Q: What does DFT (PBEsol) give for Ti doping on the Al site in an amorphous Al2O3 capacitor stack with Mo(110) electrodes on both sides (2.6 Å off the electrode's outermost plane at interface 1, site: 4 O, 8.9×10¹³ per cm²) (remark: one site in one model; not checked against measurements)?
A: The formation energy at the electrode's Fermi level (against hcp Ti and fcc Al) is 0.21 eV.

Task: estimate the r2SCAN meta-GGA result for an In atom (neighbours O at 2.15, 2.15, 2.18, 2.22, 2.30 and 2.45 Å; H at 2.15 Å; nearest metal Zn at 2.93 Å; 2.15 Å from the defect) at interstitial H (charge 0; as H on metal; nearest metals Zn at 1.8 Å, In at 2.2 Å, In at 3.0 Å, Zn at 3.1 Å and Zn at 3.3 Å) in amorphous InGaZnO4 of low density (5.53 g/cm³) (remark: a learned potential made the glass; the structure isn't a minimum in HSE06; this method's Ga and In couplings were 30 to 70% too small in two measured radicals; the isotropic part lacks core polarization; this form is never the stable one in HSE06).
Answer: isotropic hyperfine interaction with the indium-115 nucleus -163 MHz, ¹¹⁵In hyperfine coupling tensor principal component (smallest in magnitude) -147 MHz, principal value of A(¹¹⁵In) with the second-largest magnitude -170 MHz and largest-magnitude eigenvalue of the In-115 hyperfine matrix -172 MHz

Task: estimate the r2SCAN meta-GGA result for an O atom (bonded to 2 In and 2 Ga; 3.64 Å from the defect) at interstitial H (charge -1; as H on metal; nearest metals Zn at 1.6 Å, In at 1.8 Å, In at 3.0 Å, Ga at 3.2 Å and In at 3.2 Å) in a-InGaZnO (In:Ga:Zn = 4:1:1) (remark: not checked against measurements; a learned potential made the glass; usually not the lowest form at this charge; without the cell's charged background, about 0.2 eV higher per unit of positive charge; with the core hole its sign may differ).
Answer: initial-state ΔBE(O 1s) vs. the O mean in the defect-free film -0.12 eV and initial-state O 1s core-level binding energy shift relative to the same atom in the defect-free structure -0.07 eV

Q: What does ωB97M-V//ωB97X-D3(BJ) give for the gas-phase dissociation ZnMeF⁻ → ZnF⁻ + CH3 (remark: not checked against measurements; the ion is at best metastable; a dipole-bound anion wouldn't show in this basis)?
A: The ΔE_diss(0 K) is 1.26 eV.